Simulation summary

HSE06 predicts that Ga on Mg's site in MgO (space group Fm-3m) (charge 0, spin 1/2, about Oh symmetry, nucleus: Mg with 6 O at 2.10 to 2.11 Å, 2.99 Å from the atom with the most spin, mean of 12 alike) (remark: this charge is never the stable one; the isotropic part lacks core polarization) has an isotropic ²⁵Mg hyperfine coupling a of -0.86 MHz and an axial ²⁵Mg hyperfine coupling b (A∥ = a + 2b) of -0.09 MHz.